{"formula": "CaZn3O4", "sg": "#38", "case": "-2% equibiaxial strain in (010)", "xc": "r²SCAN", "lattice constant a [Å]": 3.314, "lattice constant b [Å]": 8.030, "lattice constant c [Å]": 8.091, "density [g/cm³]": 4.630, "mean distance to the nearest neighbour [Å]": 1.970, "shortest distance from O to its first shell of neighbours [Å]": 1.935}
{"formula": "Ga2AlN3", "sg": "#156", "case": "pressure: 6 GPa", "xc": "GGA-PBE", "lattice constant a [Å]": 3.155, "lattice constant c [Å]": 15.35, "density [g/cm³]": 5.229, "mean distance to the nearest neighbour [Å]": 1.916, "shortest distance from Ga to its first shell of neighbours [Å]": 1.933, "longest distance from Ga to its first shell of neighbours [Å]": 1.963}
{"formula": "Li2MnF6", "sg": "#163", "xc": "GGA-PBE", "lattice constant a [Å]": 4.999, "lattice constant c [Å]": 9.016, "density [g/cm³]": 3.111, "mean distance to the nearest neighbour [Å]": 1.890, "shortest distance from Mn to its first shell of neighbours [Å]": 1.835, "longest distance from Mn to its first shell of neighbours [Å]": 1.835}
{"formula": "TiV4Si3", "sg": "#140", "case": "+3% equibiaxial strain in (001)", "xc": "GGA-PBE", "lattice constant a [Å]": 9.826, "lattice constant c [Å]": 4.642, "density [g/cm³]": 4.978, "mean distance to the nearest neighbour [Å]": 2.494, "shortest distance from Ti to its first shell of neighbours [Å]": 2.321, "longest distance from Ti to its first shell of neighbours [Å]": 2.644}
{"formula": "WMoN2", "sg": "#156", "case": "+0.5% equibiaxial strain in (0001)", "xc": "LDA", "lattice constant a [Å]": 2.839, "lattice constant c [Å]": 11.31, "density [g/cm³]": 12.95, "mean distance to the nearest neighbour [Å]": 2.142, "shortest distance from N to its first shell of neighbours [Å]": 2.119, "longest distance from N to its first shell of neighbours [Å]": 2.221}
{"formula": "Cr2SbO6", "sg": "#136", "xc": "PBE+U", "lattice constant a [Å]": 4.610, "lattice constant c [Å]": 9.209}
{"formula": "HfZrTiN3", "sg": "#156", "xc": "GGA-PBE", "lattice constant a [Å]": 3.169, "lattice constant c [Å]": 7.711, "density [g/cm³]": 8.906, "mean distance to the nearest neighbour [Å]": 2.212, "shortest distance from N to its first shell of neighbours [Å]": 2.162, "longest distance from N to its first shell of neighbours [Å]": 2.310}
{"formula": "PtCo3SnS2", "sg": "#166", "xc": "GGA-PBEsol", "lattice constant a [Å]": 5.176, "lattice constant c [Å]": 13.11, "density [g/cm³]": 9.087, "mean distance to the nearest neighbour [Å]": 2.273, "shortest distance from Co to its first shell of neighbours [Å]": 2.136, "longest distance from Co to its first shell of neighbours [Å]": 2.136}
{"formula": "Li2MnSiO4", "sg": "#42", "case": "+0.5% equibiaxial strain in (100)", "xc": "GGA-PBEsol", "lattice constant a [Å]": 6.216, "lattice constant b [Å]": 6.279, "lattice constant c [Å]": 8.542, "density [g/cm³]": 3.205, "mean distance to the nearest neighbour [Å]": 1.777, "shortest distance from O to its first shell of neighbours [Å]": 1.653}
{"formula": "Cs2LiInCl6", "sg": "#123", "xc": "GGA-PBEsol", "lattice constant a [Å]": 5.145, "lattice constant c [Å]": 10.58, "density [g/cm³]": 3.558, "mean distance to the nearest neighbour [Å]": 2.692, "shortest distance from Cs to its first shell of neighbours [Å]": 3.420, "longest distance from Cs to its first shell of neighbours [Å]": 3.420}
{"formula": "ScGaAl2N4", "sg": "Pm", "xc": "GGA-PBE", "lattice constant a [Å]": 5.124, "lattice constant b [Å]": 3.245, "lattice constant c [Å]": 5.698, "density [g/cm³]": 3.938, "mean distance to the nearest neighbour [Å]": 1.927, "β of the conventional cell [°]": 90.10}
{"formula": "SiC", "sg": "P-6m2", "xc": "rev-vdW-DF2", "lattice constant a [Å]": 3.097, "lattice constant c [Å]": 6.644, "density [g/cm³]": 2.413, "mean distance to the nearest neighbour [Å]": 1.788, "shortest distance from Si to another atom [Å]": 1.788, "measured": "SiC (α (hexagonal), P63mc): density 3.217 g/cm³"}
{"formula": "Al3Bi3N8", "sg": "#174", "case": "pressure: 15 GPa", "xc": "LDA", "lattice constant a [Å]": 7.984, "lattice constant c [Å]": 3.225, "density [g/cm³]": 7.647, "mean distance to the nearest neighbour [Å]": 1.883}
{"formula": "Mo2S2SeTe", "sg": "#156", "xc": "PBE+D3(BJ)", "lattice constant a [Å]": 3.258, "lattice constant c [Å]": 12.61, "density [g/cm³]": 6.624, "mean distance to the nearest neighbour [Å]": 2.499, "shortest distance from Te to its first shell of neighbours [Å]": 2.691, "longest distance from Te to its first shell of neighbours [Å]": 2.691}
{"formula": "InGaZnO4", "sg": "#160", "case": "+1% equibiaxial strain in (0001)", "xc": "GGA-PBEsol", "lattice constant a [Å]": 3.351, "lattice constant c [Å]": 25.55, "density [g/cm³]": 6.295, "mean distance to the nearest neighbour [Å]": 1.989, "shortest distance from Zn to its first shell of neighbours [Å]": 1.974, "longest distance from Zn to its first shell of neighbours [Å]": 2.006, "measured": "InGaZnO4 (R-3m): density 6.1 g/cm³ (single crystal, epitaxial film, X-ray reflectivity)"}
{"formula": "Sr3ZrRuO7", "sg": "#107", "xc": "GGA-PBEsol", "lattice constant a [Å]": 4.015, "lattice constant c [Å]": 20.56, "density [g/cm³]": 5.684, "mean distance to the nearest neighbour [Å]": 2.135}